{"formula": "Al2O3", "case": "recoiling O atom, corundum structure, bonded to 4 Al, 190-atom cell at 0 K, kicked along [1 -0.64 -0.36 -0.5], 54° from pointing at a bonded neighbour, on a line that passes 0.7 Å from the O atom 2.6 Å ahead, one trajectory after a recoil of 32.6 eV", "xc": "r2SCAN molecular dynamics", "excess potential energy over the defect-free crystal at t = 27.57 fs [eV]": 21.79, "excess potential energy over the defect-free crystal at t = 42.26 fs [eV]": 23.99, "excess potential energy over the defect-free crystal at t = 63.42 fs [eV]": 25.47, "excess potential energy over the defect-free crystal at t = 94.04 fs [eV]": 20.04, "excess potential energy over the defect-free crystal at t = 139.54 fs [eV]": 20.70, "excess potential energy over the defect-free crystal at t = 210.79 fs [eV]": 18.42}